Computed values

crystal	case	theory	remark	desorption energy of the gaseous product [eV]
OH-terminated α-cristobalite SiO2(101) (4.9 single silanols/nm²)	etch step (*O)2(*S)SiF + HF(g) + H2O(g) → (*O)(*S)SiF2 + *OH + H2O(g) (HF breaking the Si-O back bond, with H2O as the proton's relay; S in place of one of the site's O neighbours), 1.63 nm² supercell	RPBE//r²SCAN+rVV10	not checked against measurements; a better way to the gas may need less	-0.03